Calculated properties

crystal  space group  case  functional  remark  result
gamma-MnP4(110)  -  half a layer of P termination above P and P, from the bulk band edges  r²SCAN  -  CBM depth below vacuum 4.5 eV
C4H20MnN4Te2  C2/c  neutral H monovacancy, Wyckoff site 8f, x = 0.06, y = 0.12, z = 0.33, H-rich chemical potential  r2SCAN+rVV10  -  formation energy before geometry optimization 1.85 eV; total magnetic moment change ΔM 1 Bohr magnetons
AlTi8(110)  I4/mmm  3 Ti termination above Ti2Al  r²SCAN  -  surface energy 1.9 J/m²
Mg2Na14Te9  P-3  Te-site Sb, 6g (0.05, 0.69, 0.66)  HSE06  -  (+/3+) defect level above the top of the valence band 0.25 eV; (+/3+) defect level below the bottom of the conduction band 2.77 eV; (0/+) defect level above the top of the valence band 0.77 eV; donor ionization energy (0/+) 2.26 eV; acceptor ionization energy (-/0) 1.52 eV; (-/0) defect level below the bottom of the conduction band 1.50 eV
Ga4LaNaS8  Fddd  Ga monovacancy, 32h position, fractional coordinates 0.09, 0.3, 0.25  r2SCAN with HSE06 band edges  further charges may be stable  no-phonon line energy for electron trapping by the defect in charge state 0 1.69 eV; lattice reorganization energy λ (e⁻ capture, initial q = 0) 0.78 eV; mean phonon energy of the q → q − 1 electron-capture transition with q = 0 32 meV; classical ΔEb for nonradiative electron capture at charge 0 0.27 eV; PL band maximum ħω_max for radiative capture of a CBM electron in charge state 0 0.91 eV; emission linewidth at room temperature for electron capture by the 0 charge state 0.50 eV
β-MgMoO4  C2/m  Mo-on-Mg antisite, 4i site at (0.2, 0, 0.36), under the growth conditions most favorable for the defect  r2SCAN with HSE06 band edges  further charges may be stable  defect formation energy of the -2 charge state for EF at the valence band edge 12.49 eV
C3Eu4I3LiN6(11-21)  P63/mmc  N termination above I  r²SCAN  -  WF 3.0 eV
MgGa2S4  C2/c  (010) surface, ending in MgGa2S4 over 2 S  r²SCAN  -  surface energy 0.6 J/m²